Simulation summary

At the HSE06-D3(BJ)//r2SCAN+rVV10 level, the etch step (*Si)CF3 + HF(g) → *SiF + CHF3(g) (HF breaking the last C-Si back bond; once the site has reacted with 2 F2; C in place of the reacting Si atom) on silicon (100) surface in the 2×1 reconstruction with one fluorine atom at each end of every dimer (computational cell spanning 1.18 nm² in the surface plane) (remark: r2SCAN+rVV10 missed its lab check on barriers; may include the relief of strain in an etched pit) shows a reverse barrier from the adsorbed products of 3.53 eV.

According to scalar-relativistic CCSD(T), an isolated system of one neutral nitrogen atom and one neutral bismuth atom (lowest-energy state found, with respect to the isolated atoms) (remark: not checked against measurements; lacks spin-orbit coupling, which matters here) has a potential energy of interaction with the atoms 1.4 Å apart of 7.953 eV, a potential energy of interaction with the atoms 1.5 Å apart of 2.851 eV, a potential energy of interaction with the atoms 1.6 Å apart of -0.193 eV, a potential energy of interaction with the atoms 1.8 Å apart of -2.714 eV and a potential energy of interaction with the atoms 2 Å apart of -2.524 eV.

According to r2SCAN+rVV10, polar o-Hf0.5Zr0.5O2 co-doped with cation-site Ga (3.12%) and anion-site F (1.56%) (no applied stress, one SQS realization with cell contents Zr16Hf15GaO63F) has an ECN of O of 3.4, an average bond length of O of 2.131 Å, an ECN of F of 2.8 and an average bond length of F of 2.187 Å.

According to HSE06 (relaxed in HSE06) + transition-state theory with r2SCAN prefactors, interstitial H in amorphous In-Ga-Zn oxide (In:Ga:Zn = 1:3:2) (168-atom sample no. 4) (remark: a learned potential made the glass; the activation energy is too high, to judge by measurements) has a log10 defect diffusivity (cm²/s), 100 °C, E_F at conduction band minimum, trapping at q = -1 of -18.3, a log10 defect diffusivity (cm²/s), 200 °C, E_F at conduction band minimum, trapping at q = -1 of -14.8, a log10 defect diffusivity (cm²/s), 300 °C, E_F at conduction band minimum, trapping at q = -1 of -12.4 and a log10 defect diffusivity (cm²/s), 400 °C, E_F at conduction band minimum, trapping at q = -1 of -10.8.

At the DFT-PBEsol level, wurtzite GaN containing 58.3 at.% scandium relative to total cations (no applied stress, one SQS realization with cell contents Sc28Ga20N48) (remark: not checked against measurements) shows a low-frequency dielectric constant for E ⊥ c, clamped cell of 12.25 and a clamped static relative permittivity along the c axis of 23.59.

According to RPBE on rescaled r2SCAN geometries, cleavage through a sheet of Sc on Al sites in the (111) plane of Al (space group Fm-3m) (3.63 Sc per nm² or 1 per 4 primitive cells of the plane, neutral cell, cut between atomic planes 2.30 Å apart) (remark: not checked against measurements) has a relaxed work of separation W_sep (both surfaces combined) of 1.574 J/m2.

According to CCSD(T)//PBE0-D3(BJ), the gas-phase reaction Zr(MeCp)F3 → Zr(MeCp)F2 + F (remark: not checked against measurements) has a BDE_298 of 624.7 kJ mol⁻¹.

At the PBE0-D4//rev-vdW-DF2 level, solid C8H5F15Si (SMILES CC[Si](C(F)(F)C(F)(F)F)(C(F)(F)C(F)(F)F)C(F)(F)C(F)(F)F) (molecular crystal, space group P212121, 4 formula units per primitive cell) (remark: the same calculation in rev-vdW-DF2 missed its lab check on differences between like compounds) shows an E_sub (no ZPE or thermal corrections) of 60.6 kJ mol⁻¹, a latent heat of sublimation at 298 K, estimated by subtracting 2RT from the static energy of 55.6 kJ mol⁻¹ and a D4 dispersion correction to the static sublimation energy of 70.3 kJ mol⁻¹.